Calculated properties

Calculations on Y<sub>5</sub>In<sub>2</sub>As in I4/mcm with r2SCAN meta-GGA yield a CIELAB lightness L* of 74, a color coordinate a* of 3, a b* coordinate in CIELAB colour space of 4 and a chroma (C*<sub>ab</sub>) of 5.
With r2SCAN meta-GGA, we obtain for BaTaS<sub>3</sub> in Pnma a 5d-projected local density of states at the Fermi level per eV per barium atom of 0.065, a 5d-projected local density of states at the Fermi level per eV per tantalum atom of 1.01 and a 3p-projected local density of states at the Fermi level per eV per sulfur atom of 0.10.
With r2SCAN meta-GGA, we obtain for Y<sub>2</sub>PtGe in P2<sub>1</sub>/m an interband ε<sub>2</sub> at 0.5 eV of 28, an interband ε<sub>2</sub> at 0.75 eV of 20, an interband ε<sub>2</sub> at 1 eV of 29, an interband ε<sub>2</sub> at 1.25 eV of 31, an interband ε<sub>2</sub> at 1.5 eV of 27 and an interband ε<sub>2</sub> at 2 eV of 19.
Calculations on Co<sub>2</sub>Pt<sub>9</sub>Zn in P4/mmm with r2SCAN meta-GGA yield a DOS at E<sub>F</sub> with SOC of 0.78 per eV per atom and an E<sub>coh</sub> (SOC) of 4.95 eV/atom.
With r2SCAN meta-GGA, we obtain for Y3RhIr2Sn3 in P-62m a shear modulus G of 51.6 GPa, a modulus of elasticity of 136 GPa, a lateral contraction ratio ν of 0.32, a theoretical density of 9.77 g/cm^3, a K of 124 GPa and a universal anisotropic index of 0.69.
Calculations on BiI<sub>2</sub>F in Immm with HSE06 hybrid DFT yield a calculated minimum direct band gap of 3.13 eV, a calculated band gap including spin-orbit coupling of 1.99 eV and a calculated smallest direct gap including spin–orbit coupling (SOC) of 2.08 eV.
With r2SCAN+U, we obtain for Fe<sub>9</sub>O<sub>10</sub> in P-1 a B/G ratio of 2.53, a speed of sound (longitudinal) of 6.73 km/s, a shear wave velocity of 3.42 km/s, a mean sound velocity v<sub>m</sub> of 3.84 km/s, a Debye characteristic temperature of 523 K and a minimum lattice thermal conductivity κ<sub>min</sub> of 1.6 W m-1 K-1.
Calculations on LaMg<sub>2</sub>Sb<sub>2</sub> in P-3m1 with r2SCAN+rVV10 yield an interband ε<sub>2</sub> at 3 eV of 11 and an interband ε<sub>2</sub> at 5 eV of 11.